crystal & space group & system & method & remark & result \\
\hline
Sr2TcO4 & I4/mmm & (001) surface, 6.4 Å film & r2SCAN+rVV10 & - & density of states within about 0.2 eV of the Fermi level 0.344 states/eV per atom \\
NbPt$_{3}$ & - & (100) film, ~9 Å thick, outermost Pt replaced by Ni & HSE06 & - & density of states within about 0.2 eV of the Fermi level 0.464 states/eV per atom \\
BaSr$_{2}$Ca$_{4}$ & P3m1 & - & HISS & - & density of states within about 0.2 eV of the Fermi level 0.927 states/eV per atom \\
Sc4RhCu2Ga & R-3m & (10-10) surface, 4.0 Å film & HSE06 & - & density of states within about 0.2 eV of the Fermi level 0.707 states/eV per atom \\
WMoCrC$_{3}$(11-20) slab & P3m1 & 8.5 Å thick film & HSE06 & - & density of states within about 0.2 eV of the Fermi level 0.285 states/eV per atom \\
ScCo$_{2}$(10-10) slab & P6$_{3}$/mmc & 12.4 Å thick film & HSE06 & - & density of states within about 0.2 eV of the Fermi level 0.302 states/eV per atom; spin polarisation near the Fermi level 31.96 %; largest spin moment on one atom 2.118 μB \\
In$_{2}$Ga$_{2}$PSb$_{3}$(11-20) slab & R-3m & 9.9 Å thick film & r2SCAN+SOC & doubtful & density of states within about 0.2 eV of the Fermi level 0.381 states/eV per atom \\
V$_{2}$Pt$_{3}$Zn(101) slab & P4/mmm & 10.6 Å thick film & PBEsol & - & density of states within about 0.2 eV of the Fermi level 0.823 states/eV per atom; spin polarisation near the Fermi level 6.57 %; largest spin moment on one atom 0.898 μB \\
RhNiP & P4/nmm & (100) surface, 6.9 Å film & BEEF-vdW & - & density of states within about 0.2 eV of the Fermi level 0.519 states/eV per atom \\
MgY$_{2}$ & Cmcm & - & HSE06 & - & density of states within about 0.2 eV of the Fermi level 0.899 states/eV per atom \\
MnP-type ZrTe & - & - & r2SCAN & - & density of states within about 0.2 eV of the Fermi level 0.390 states/eV per atom \\
Cu7GaSi2 & I4/mmm & - & HSE06 & - & density of states within about 0.2 eV of the Fermi level 0.227 states/eV per atom \\
rock-salt AgF & Fm-3m & (001) surface, 12.2 Å film & PBEsol & - & density of states within about 0.2 eV of the Fermi level 0.455 states/eV per atom \\
Sc$_{6}$SiTe$_{5}$(010) slab & C2/m & 12.2 Å thick film & r2SCAN & - & density of states within about 0.2 eV of the Fermi level 0.667 states/eV per atom \\
VCo$_{3}$Ni$_{4}$(100) slab & I4/mmm & 5.2 Å thick film & r2SCAN & doubtful: the cells may be in different spin or electronic states, so their differences needn't come from the stated change & density of states within about 0.2 eV of the Fermi level 1.017 states/eV per atom; spin polarisation near the Fermi level -32.80 % \\
CoNiCu2 & R3m & - & HISS & doubtful: the cells may be in different spin or electronic states, so their differences needn't come from the stated change & density of states within about 0.2 eV of the Fermi level 0.218 states/eV per atom; spin polarisation near the Fermi level -7.89 %; largest spin moment on one atom 1.808 μB \\
W2Cr & - & (101) film, about 12 Å thick ({310} on the underlying cubic axes), with Mo for the outermost W & r2SCAN & - & density of states within about 0.2 eV of the Fermi level 0.668 states/eV per atom \\
Nb$_{2}$CuZn$_{3}$(10-10) slab & P6$_{3}$/mmc & 13.0 Å thick film & BEEF-vdW & - & density of states within about 0.2 eV of the Fermi level 0.700 states/eV per atom \\
YB6 & Pm-3m & (110) surface, 8.6 Å film & LDA & - & density of states within about 0.2 eV of the Fermi level 0.276 states/eV per atom \\
V$_{2}$NiCu(110) slab & P4/mmm & 8.8 Å thick film & r2SCAN+rVV10 & - & density of states within about 0.2 eV of the Fermi level 1.022 states/eV per atom \\
EuCd$_{2}$Sb$_{2}$ & P-3m1 & - & PBEsol & doubtful & density of states within about 0.2 eV of the Fermi level 0.514 states/eV per atom \\
SrLa5In4 & P4/mmm & (110) surface, 8.3 Å film & r2SCAN & - & density of states within about 0.2 eV of the Fermi level 1.222 states/eV per atom \\
TiMoC$_{2}$ & R-3m & - & LDA & - & density of states within about 0.2 eV of the Fermi level 0.338 states/eV per atom; mean Fermi velocity 5.199 10⁵ m/s \\
Fe$_{2}$Co$_{3}$Pt$_{4}$(001) slab & C2/m & 7.5 Å thick film & r2SCAN & - & density of states within about 0.2 eV of the Fermi level 0.617 states/eV per atom; spin polarisation near the Fermi level -58.71 %; largest spin moment on one atom 3.340 μB \\